Formula, Space group, Method, Energy of formation [eV/atom]
InLiSe, P4/mmm, SevenNet-l3i5 (machine-learned potential), -0.51
Cr4MnB2As, I4/mcm, PBE, -0.30